Pt10GaSn (space group P-1) / HSE06 / formation energy: -0.34 eV/atom